* K2H4PN in Pm, rubidium incorporated on the potassium sublattice (14-fold site), 1 in 8: PBE calculated widest DOS gap near the Fermi level E_F 2.009 eV, calculated energy gap between occupied and unoccupied states 2.009 eV